First-principles data

crystal  system  method  remark  Bader charge of the molecule's attacking hydrogen [e]  AIM charge on the hydrogen atom being transferred [e]
sp²-bonded amorphous phase of BN  reaction B-N + H2 → B-H + H-N of one molecule with one B-N bond, at one 1.51 Å bond picked for a low transition state and for a low product, with the attacked B bonded to 3 N, and the leaving N to 3 B at angles of 105° and 135° to the bond, at the transition state  r²SCAN+rVV10  the glass is a bond-switching model  -0.36  0.22